Computed values

crystal & space group & case & functional & remark & result \\
\hline
beta-Si3N4 & P6_3/m & substitutional C impurity at the Si site (C_Si), BTE-RTA at 300 K, neutral defect density of 1e20 cm^-3 & r2SCAN + T-matrix and Boltzmann transport & this method missed its lab check; this method makes the pure crystal's conductivity far too high & cut-off frequency below which phonon modes account for 50% of the lattice heat conduction 4.2 THz; phonon mean-free-path threshold below which 50% of heat conduction occurs 320 nm \\
Mg on Ti's site in amorphous Ti42Si8N50 & - & mean over sites & RPBE on r2SCAN geometries & not checked against measurements; a learned potential made the glass; some hops don't start from their lowest state; other atoms move most in some hops; some hops differ from the host atom's; only 2 sites gave a value; sites were chosen for an easy hop of the host's atom & difference in vacancy-mediated diffusion activation energy from Ti self-diffusion, taken as barrier difference less vacancy binding energy -0.52 eV \\
a single Al adatom on Mo(110) & - & - & RPBE & the same calculation in r2SCAN+rVV10 missed its lab check on barriers & surface migration energy by the hopping mechanism, easiest direction 0.444 eV \\
freestanding 1T-HfSe2 monolayer with one Au adatom & - & - & r2SCAN+rVV10 & such values missed their lab check & (+/0) thermodynamic transition level above the valence band edge 0.75 eV; (+/0) thermodynamic transition level below the conduction band edge 0.20 eV; CTL (+1/0) w.r.t. vacuum -5.14 eV; (0/-) thermodynamic transition level above the valence band edge 0.94 eV; (0/-) thermodynamic transition level below the conduction band edge 0.01 eV; CTL (0/-1) w.r.t. vacuum -4.96 eV \\
amorphous SiO2 with a free OH density of 1.4 nm⁻² & - & etch step (*O)3Si(OH) + HF(g) → (*O)3SiF + H2O(g) (HF replacing OH), Si center with Si-O distances of 1.62, 1.64, 1.64 and 1.66 Å before reaction, 1.62 Å bond cleaved, 1.45 nm² simulation cell & transition-state theory on r2SCAN+rVV10 & this method missed its lab check on barriers; one patch of a glass that a learned potential made; one site of one small amorphous model; other bonds change too; the surface is metastable, as it has a lower form & log10(r/s⁻¹) for barrier crossing per vacant site from the gas at 1 Torr and 25 °C -7.1; log10(r/s⁻¹) for barrier crossing per vacant site from the gas at 1 Torr and 250 °C -3.2; log10(r/s⁻¹) for barrier crossing per vacant site from the gas at 1 Torr and 600 °C -1.1; common logarithm of the rate coefficient in s⁻¹ for crossing the barrier from the adsorbed state at 25 °C -4.2; common logarithm of the rate coefficient in s⁻¹ for crossing the barrier from the adsorbed state at 250 °C 2.6; common logarithm of the rate coefficient in s⁻¹ for crossing the barrier from the adsorbed state at 600 °C 6.2 \\
H_i in amorphous InGaZnO4 with a low mass density of 4.75 g/cm³ & - & 168-atom cell, configuration 2, Fermi energy at the conduction band edge, ½H2 reference & r²SCAN & a learned potential made the glass; the activation energy is too high, to judge by measurements & ΔE_f(min) + ΔE_m(long-range) for charge state +1 0.53 eV \\
clean Si(100)-p(2×2) buckled-dimer surface after addition of 6.8 F atoms per nm² & - & recoil ejection of SiF from the surface, single 8.498 eV recoil event, entire SiF fragment knocked perpendicularly away from the surface, initially held by 3 Si–Si bonds with its Si atom 1.51 Å lower than the highest atom, lateral cell area 1.18 nm², 0 K & r2SCAN molecular dynamics & - & normal component of the SiF kinetic energy after 9 fs 7.50 eV; normal component of the SiF kinetic energy after 18.84 fs 5.35 eV; normal component of the SiF kinetic energy after 30.67 fs 3.41 eV; normal component of the SiF kinetic energy after 45.37 fs 2.57 eV; normal component of the SiF kinetic energy after 61.06 fs 2.07 eV; normal component of the SiF kinetic energy after 80.8 fs 1.52 eV \\
a-InGaZnO (In:Ga:Zn = 4:2:3) & - & Ga atom (bonded to 5 O at 1.86 to 2.14 Å), defect-free, melt-quenched sample 2 & r2SCAN with semicore states & such values missed their lab check; a learned potential made the glass & ⁷¹Ga quadrupole coupling C_Q (eQV_zz/h) 32.4 MHz \\
EI fragmentation S(NH2)2 + e⁻ → [NH2]⁺ + H2NS + 2e⁻ (gas phase) & - & - & B2GP-PLYP-D3(BJ)//ωB97X-D3(BJ) & not checked against measurements & thermochemical onset at 0 K 13.50 eV \\
gas-phase reaction HfF3 → HfF2 + F & - & - & RPBE//PBE0-D3(BJ) & not checked against measurements & ΔH_rxn at 298 K 639.9 kJ mol⁻¹ \\
RuAl & Pm-3m & (5 4 -1) surface plane, unreconstructed (110) vicinal & RPBE on rescaled PBEsol geometries & not checked against measurements & surface energy σ 2.22 J/m² \\
amorphous Ta2O5 with 4.7 OH/nm² & - & tetrakis(dimethylamido)hafnium adsorbed on a full inhibitor layer of ethanol (bound by EtOH + OH* → C2H5O* + H2O; 4.7 per nm²), 1.27 nm² supercell, gas pressure 10 Pa & transition-state theory on optB88-vdW//r2SCAN+rVV10 & not checked against measurements; one patch of a glass that a learned potential made; the slab has a lower form; with estimated vibrations & log10 θ_eq of the intact molecule at 250 °C, neglecting reactions -8.2 \\
bare α-Al2O3 (0001) substrate & - & surface Al atom (bonded to 3 O, and to Cl of the adsorbate; 0.7 Å above the adsorbate-free surface's top heavy atom; one of 2 alike) beside reacted BCl3 (split into BCl2 (on Al and O) and Cl (on Al)), adsorbed at a surface density of 0.73 × 10¹⁴ per cm² & HSE06 ΔSCF on r2SCAN+rVV10 geometries & its lab check passed, but had no case like this; its calibration, in a metal, may not carry over; other products may be lower & Al 2p3/2 core-level binding energy (CLBE, from the surface's pre-adsorption vacuum level, aligned to one measured peak) 78.59 eV \\
gas-phase dissociation Ge(OH)(OiPr)⁻ → Ge(OH) + OiPr⁻ & - & - & ωB97M-V//ωB97X-D3(BJ) & not checked against measurements & dissociation energy D_0 2.44 eV \\
amorphous In-Ga-Zn oxide (In:Ga:Zn = 2:3:1) & - & In atom (neighbours O at 2.09, 2.11, 2.20, 2.25 and 2.32 Å; H at 2.00 Å; nearest metal In at 2.98 Å; 2.0 Å from the defect) at an O vacancy holding one H (charge 0; as H on metal; the missing O was bonded to 1 In and 2 Ga; nearest metals Ga at 1.8 Å, Ga at 1.9 Å, In at 2.2 Å, Ga at 3.5 Å and Ga at 3.8 Å) & HSE06 on r2SCAN geometries & not checked against measurements; a learned potential made the glass; this method's Ga and In couplings were 30 to 70% too small in two measured radicals; the isotropic part lacks core polarization; this form is never the stable one in HSE06 & isotropic hyperfine interaction with the indium-115 nucleus -105 MHz; principal ¹¹⁵In hyperfine coupling constant of least magnitude -97.0 MHz; ¹¹⁵In hyperfine coupling tensor principal component (intermediate in magnitude) -108 MHz; A_max(¹¹⁵In) (hyperfine principal value of largest magnitude) -110 MHz \\
amorphous In-Ga-Zn oxide (In:Ga:Zn = 1:1:2) & - & In atom (neighbours O at 2.05, 2.09, 2.13, 2.17 and 2.21 Å; nearest metal Zn at 3.03 Å; 4.07 Å from the defect) at an O vacancy (charge +1; the missing O was bonded to 3 In and 1 Zn; nearest metals Zn at 1.9 Å, In at 2.1 Å, In at 2.4 Å, In at 2.7 Å and Zn at 3.6 Å) & r²SCAN & not checked against measurements; a learned potential made the glass; it may ionize in a larger cell; this method's Ga and In couplings were 30 to 70% too small in two measured radicals; the isotropic part lacks core polarization; this form is never the stable one in HSE06 & isotropic hyperfine interaction with the indium-115 nucleus 260 MHz; principal ¹¹⁵In hyperfine coupling constant of least magnitude 256 MHz; ¹¹⁵In hyperfine coupling tensor principal component (intermediate in magnitude) 257 MHz; A_max(¹¹⁵In) (hyperfine principal value of largest magnitude) 267 MHz \\
gaseous PbH2⁺ & - & doublet, in loosely held pieces, cation of: lead dihydride & ωB97X-D3(BJ) & - & net atomic charge of lead in the Hirshfeld scheme 0.88 e; Hirshfeld atomic charge of each H 0.06 e; Hirshfeld N_α − N_β for the Pb atom 0.97; Hirshfeld ρ_s per H atom 0.01 \\
surface reaction CH2CO_ads → CHCO_ads + H_ads on single-crystal Pt(111) & - & - & RPBE//rev-vdW-DF2 & - & activation barrier relative to the adsorbed reactant 0.85 eV; saddle-point energy with respect to the gaseous reactant -0.24 eV \\
first transition state in the aqueous cleavage of the Al-N bond of Al(OH)2(H2O)-NHAl(OH)2(H2O) (a cluster model of AlN) by two HF & - & 3 further explicit waters, etchant at 1 mol/L, its parts already together, a path on which the metal first binds the new group; at this point: Al-F forms and H transfer & B3LYP-D4/C-PCM & - & Al(central)–N(leaving) bond length 1.915 Å; imaginary-mode frequency ν_i (magnitude) 109 cm^-1; length of the forming Al–F bond 2.557 Å; attack angle relative to the bond to the leaving group 77 ° \\
Al2O3/Al0.25Ga0.75N(0001) stack & - & N atom (bonded to 3 Al at 1.77 to 1.82 Å; 0.2 Å from the defect's centre; 1.0 Å into the amorphous Al2O3 from the interface at the N face (000-1) of Al0.25Ga0.75N) at an O vacancy (charge 0; 1.1 Å into the amorphous Al2O3 from the interface at the N face (000-1) of Al0.25Ga0.75N) in a stack & r2SCAN ΔSCF on HSE06 geometries & atoms' shifts narrowly missed their lab check; one small model of the interface; the glass has partly ordered; atoms move off their sites; includes this model's interface dipole & N 1s core-level shift relative to the mean binding energy inside defect-free Al0.25Ga0.75N -1.58 eV \\
reactant complex of the gas-phase abstraction Ru(PhEt)(chd) + CH3 → Ru(cyclo[CH2CHCHCHCHCH])(PhEt) + CH4 & - & doublet; PhEt: ethylbenzene, chd: 1,3-cyclohexadiene & ωB97X-D3(BJ) & - & entropy difference ΔS vs. free reactants (298 K, 1 bar) -97.5 J/(mol K); Hirshfeld group charge Q of the atoms originating from the first reactant -0.01 e; net spin population (α − β) on the first reactant moiety 0.02 \\
hydroxylated anatase TiO2(001), with 4.7 terminal OH per nm² & - & C atom (in C9H21O6Ti; bonded to H, O and 2 C; one of 2 alike) of the adsorbed product of the step O-Ti(OiPr)3* + O3 → O-Ti(OiPr)2(OCMe2-OOOH)* (earlier: Ti(OiPr)4 binds at O-H and loses OiPr as iPrOH), coverage 0.78 per nm² & HSE06 ΔSCF on r2SCAN+rVV10 geometries & its lab check passed, but had no case like this; the real surface's full reconstruction is left out; the product may have lower forms & C 1s core-level binding energy (CLBE, from the surface's pre-adsorption vacuum level, aligned to one measured peak) 291.35 eV \\
bare Ru(0001) slab & - & reaction HfCl4 → HfCl3* + Cl* at a full inhibitor layer of HCOOH (bound by HCOOH → CHO2* + ½ H2; 7.6 per nm²), 1.57 nm² supercell, gas pressure 10 Pa & transition-state theory on optB88-vdW//r2SCAN+rVV10 & not checked against measurements; from a constrained structure, not a true saddle; the inhibitors move aside, over an unknown barrier; the product can fall back, so it assumes a further step that takes 1 s; with estimated vibrations & log10 of the net rate per site in s⁻¹ at 150 °C, ignoring competing reactions -9.7; log10 of the net rate per site in s⁻¹ at 250 °C, ignoring competing reactions -10.4; log10 of the net rate per site in s⁻¹ at 350 °C, ignoring competing reactions -10.8 \\
Co at the Σ3 (112)[1-10] symmetric tilt grain boundary in fcc Cu & - & substituting on the most compressed Cu site, one solute atom per 0.63 nm² & r²SCAN & this method missed its lab check & segregation energy ΔE_seg from a bulk Cu substitutional site (negative if bound) 0.09 eV \\